Computed values

We ran r2SCAN+rVV10 on aluminium niobate (Pnnm, No. 58) and found that its crystal density is 4.52 g/cm³ and its cohesion energy is 6.74 eV per atom.
We ran r2SCAN+rVV10 on Cu₃BeI₅ (P1, No. 1) and found that its crystal density is 5.36 g/cm³, its decomposition energy (negative if stable) is 28 meV/atom and its cohesion energy is 2.93 eV per atom.
When Nd2FeO5 (C2) is calculated with r2SCAN+U, the crystal density is 6.21 g/cm³ and the decomposition energy (negative if stable) is 88 meV/atom.
We ran DFT-r2SCAN on WO(PO₄) (Pnma, No. 62) and found that its crystal density is 4.96 g/cm³, its decomposition energy (negative if stable) is 13 meV/atom, its cohesion energy is 5.95 eV per atom and its DOS at E_F is 0.27 per eV per atom.
We ran DFT-r2SCAN on CaPdAs (P-6m2, No. 187) (no spin) and found that its crystal density is 5.78 g/cm³, its cohesion energy is 4.08 eV per atom and its DOS at E_F is 0.424 per eV per atom.
We ran r2SCAN+rVV10 on HgTlSi₇As (P3m1, No. 156) and found that its crystal density is 4.93 g/cm³, its cohesion energy is 3.93 eV per atom and its DOS at E_F is 0.092 per eV per atom.
We ran DFT-r2SCAN on BaTcP (P4/nmm, No. 129) and found that its crystal density is 5.31 g/cm³, its decomposition energy (negative if stable) is 86 meV/atom, its cohesion energy is 4.72 eV per atom and its DOS at E_F is 0.68 per eV per atom.
When Cs₂Hg₃I₈ (Cm, No. 8) is calculated with DFT-PBE, the crystal density is 4.57 g/cm³, the decomposition energy (negative if stable) is -10 meV/atom and the cohesion energy is 1.69 eV per atom. In the lab, Cs2Hg3I8 (Cm) shows a density of 5.14 g/cm³ (single crystal).